Computed values

GLLB-SC predicts that a sheet of BiSbTe3 has a theoretical smallest direct gap of 1.670 eV.